First-principles data

Q: What does r2SCAN give for CaRhIn5 [No. 123]?
A: The ħω_p is 5.01 eV, the rms Fermi velocity ⟨v_F²⟩^(1/2) is 8.16 ×10⁵ m/s, the ρλ is 17.1 ×10⁻¹⁶ Ω m², the lowest free-carrier plasma energy is 4.56 eV, the ħω_p (max) is 5.22 eV and the ρ_0λ along the best axis is 15.9 ×10⁻¹⁶ Ω m².